Task: estimate the LAK on r²SCAN geometries result for an O atom (bonded to 2 In and 1 Ga at 1.86 to 2.16 Å) in amorphous phase of InGaZnO4 (270 K/ps quench) (defect-free quenched configuration #3) (remark: such values missed their lab check; a learned potential made the glass).
Answer: oxygen-17 quadrupolar coupling C_Q 5.09 MHz